compound; case; theory; remark; d_avg of the bonds involved in the stretching mode [Å]; longitudinal Cartesian force constant between the bonded atoms [eV/Å²]
amorphous SiO2 with a surface OH density of 4.1 nm⁻²; band of the O-H stretch of OH bonded to Si (2 modes per cell) at the reacting site before the step O-H* + O-Ru(C5H5)* → (O)2Ru* + CpH (earlier: RuCp2 binds at O-H and loses Cp as CpH), cell area 1.5 nm²; r²SCAN+rVV10; one small patch, and a learned potential made the glass; 0.960; 50.6